Calculated properties

At the HSE06 on r²SCAN geometries level, a Ga atom (bonded to 4 O; 3.96 Å from the defect) at interstitial H (charge +1; as a hydroxyl; nearest metals In at 2.4 Å, Zn at 2.5 Å, Zn at 2.6 Å, In at 2.6 Å and Ga at 2.7 Å) in InGaZnO4 with an amorphous structure (remark: such values missed their lab check; a learned potential made the glass) shows a quadrupole coupling C_Q of ⁷¹Ga of -20.1 MHz.